Simulation summary

DD-RSH-CAM run on Sr₅Mo₂N₇ in #2, vacant N site, Wyckoff position 2i (0.47, 0.35, 0.42) (remark: further charges may be stable) finished: (+1/0) charge transition level above the VBM = 2.10 eV, (+1/0) charge transition level below the CBM = 0.56 eV
r2SCAN run on CaCuO₂ in #123, Ca_Cu–Cu_Ca double antisite, charge: 0 finished: swap energy ΔE_swap for two nearby atoms = 2.97 eV
HSE06 run on rhombohedral boron monosulfide, (0001) surface, terminated by S over B, from the bulk band edges finished: VBM depth below vacuum = 5.64 eV
r2SCAN+rVV10 run on Ba₄WN₄Cl₂ in #11, (100) surface, terminated by a half layer of Ba over N finished: surface LUMO depth below the bulk conduction band minimum = 0.51 eV, azimuthally averaged tensile surface stress = 0.6 N/m
r2SCAN+U run on Sr₂Co(BO₃)₂ in #12, (001) surface, terminated by Sr over 2 O, from the bulk band edges finished: conduction band minimum below the vacuum level = 0.49 eV
HSE06 run on Gd2Ti2O7 in Cmc21, (010) surface, ending in O over Gd, from the bulk band edges finished: conduction band minimum below the vacuum level = 2.83 eV
r2SCAN+rVV10 with HSE06 band edges run on ScInTe₃ in #36, substitutional F impurity at the Te site, Wyckoff site 4a, x = 0, y = 0.4, z = 0.69 finished: no. of unpaired e⁻ (charge +1) = 0.00, no. of unpaired e⁻ (charge 0) = 1, no. of unpaired e⁻ (charge -1) = 0.00
r2SCAN run on TaRu₃ in #221, (100) surface, terminated by 2 Ru over TaRu finished: E_vac − E_F = 4.53 eV
r2SCAN+rVV10 run on Ba₂ZrS₄ in #139, excess electron self-trapped as a small polaron (remark: The perfect crystal gains by a distortion that a defect or a carrier set off in another calculation, so it is probably unstable at 0 K, and these numbers are for the undistorted form; no self-trapped carrier was found) finished: polaron stabilization energy = 0.00 eV
r2SCAN run on La₂PdPt in #38, (011) surface, terminated by Pd over La finished: E_vac − E_F = 3.58 eV
r2SCAN run on SrCaO2 in I41/amd, (100) surface, ending in SrCaO2 over SrCaO2 finished: position of filled surface states above the valence band edge = 0.13 eV, surface LUMO depth below the bulk conduction band minimum = 0.70 eV, azimuthally averaged tensile surface stress = 1.8 N/m
r2SCAN with HSE06 band edges run on rutile magnesium fluoride in #136, substitutional Li impurity at the Mg site (remark: further charges may be stable) finished: (0/-1) charge transition level above the VBM = 2.89 eV, (0/-1) charge transition level below the CBM = 6.58 eV
r2SCAN+rVV10 run on Sn₂Te₃ in #62, (101) surface, terminated by a half layer of Te over Te, a half layer of Te and Sn finished: azimuthally averaged tensile surface stress = 0.5 N/m
r2SCAN run on LaNiSi in #109, neutral vacant Ni site, nickel-rich environment finished: unrelaxed formation energy E_f = 1.46 eV, change in total magnetic moment = 0.0 μB
r2SCAN run on CaZn₂In in #51, (001) surface, terminated by In over Ca finished: surface formation energy = 0.63 J/m2
r2SCAN run on La₃Ir₂ in #148, (0001) surface, terminated by a half layer of La over 3 La finished: surface formation energy = 0.87 J/m2
r2SCAN run on Y₃As₂P in #164, (10-12) surface, terminated by Y₃As₂P over Y₃As₂P finished: outward shift δz of outer Y atoms with respect to mid-slab = -0.10 Å, outward shift δz of outer As atoms with respect to mid-slab = 0.08 Å, outward shift δz of outer P atoms with respect to mid-slab = -0.01 Å
HSE06 run on Mg₃MnH₇ in #194, (11-20) surface, terminated by a half layer of H over Mg₃MnH₃, from the bulk band edges finished: VBM depth below vacuum = 5.20 eV
HSE06 run on podlesnoite (BaCa₂(CO₃)₂F₂), (110) surface, terminated by a half layer of Ba over 2 O, from the bulk band edges finished: conduction band minimum below the vacuum level = -0.47 eV
r2SCAN with HSE06 band edges run on Cu₂SiSe₃ in #9, Cu on the Si site (remark: further charges may be stable) finished: (0/-1) charge transition level above the VBM = 0.24 eV, (0/-1) charge transition level below the CBM = 1.16 eV
r2SCAN with HSE06 band edges run on double perovskite Ca₂ScSbO₆, substitutional F impurity at the O site, Wyckoff 4e, fractional coordinates (0.16, 0.03, 0.26), defect formation energy minimized over allowed chemical potentials finished: defect formation energy with E_F halfway between the VBM and CBM = 0.60 eV
r2SCAN+U run on NiB4O7 in Cmcm, (110) surface, ending in BO over 3 O, from the bulk band edges finished: VBM depth below vacuum = 7.46 eV
r2SCAN with HSE06 band edges run on La2SnS5 in Pbam, N on S's site, site 4g at 0.19 0.07 0, in the growth that favours it most finished: defect formation energy with E_F halfway between the VBM and CBM = 2.49 eV
HSE06 run on 2H-gallium phosphide, native Ga interstitial (remark: further charges may be stable) finished: (+1/0) charge transition level above the VBM = 2.14 eV, (+1/0) charge transition level below the CBM = 0.02 eV
r2SCAN with HSE06 band edges run on X2-Y2SiO5 in C2/c, Al on Si's site finished: no. of unpaired e⁻ (charge +2) = 1, no. of unpaired e⁻ (charge +1) = 0.00, no. of unpaired e⁻ (charge 0) = 1, no. of unpaired e⁻ (charge -1) = 0.00
HSE06 run on BaMg2Ti2O7 in Imm2, (010) surface, ending in O over 2 Mg, from the bulk band edges finished: VBM depth below vacuum = 6.75 eV
r2SCAN with HSE06 band edges run on delafossite silver aluminate in #166, vacant Ag site, at the chemical potentials of the host's decomposition phases finished: formation energy E_f of the defect with charge 0 for a Fermi level at the top of the valence band = 2.08 eV, formation energy E_f of the defect with charge -1 for a Fermi level at the top of the valence band = 2.23 eV
r2SCAN run on ThP₂ in #62, (001) surface, terminated by ThP over P finished: azimuthally averaged tensile surface stress = -2.9 N/m
r2SCAN+rVV10 run on bismuth selenide in #164 finished: exfoliation energy per unit area = 17.0 meV/Å^2, exfoliation energy per atom = 50 meV/atom, exfoliation energy for a more favorable stacking order = 18.5 meV/Å^2
HSE06 run on antimony trifluoride in #129 finished: calculated E_g (monolayer) = 5.01 eV
r2SCAN run on 2H-tungsten diselenide, tungsten divacancy (remark: the host may rearrange around v_W–v_W(-1)) finished: (0/-1) charge transition level above the VBM = 0.35 eV, (-1/-2) charge transition level above the VBM = 0.78 eV
DD-RSH-CAM run on ZnIn₂TeSe₃ in #1, substitutional N impurity at the Se site, Wyckoff site 1a, x = 0.39, y = 0.92, z = 0.26 (remark: further charges may be stable) finished: (0/-1) charge transition level above the VBM = 1.03 eV, (0/-1) charge transition level below the CBM = 0.95 eV